{"formula": "Cl₆Cs₂Mn(110)", "sg": "Fm3̄m, no. 225", "case": "14.3 Å slab", "xc": "DFT-r2SCAN", "E_vac − E_VBM [eV]": 7.10}
{"formula": "GeMg₂O₈Si₂(001)", "sg": "C2/m, no. 12", "case": "22.9 Å slab", "xc": "DFT-PBEsol", "E_vac − E_VBM [eV]": 6.67}
{"formula": "BaBiCu(112̄0)", "sg": "P6̄m2, no. 187", "case": "4.6 Å slab", "xc": "DFT-HSE06", "E_vac − E_VBM [eV]": 3.26}
{"formula": "GaIn₅Sb₆(100)", "sg": "C2, no. 5", "case": "13.7 Å slab", "xc": "DFT-PBEsol", "E_vac − E_VBM [eV]": 4.52}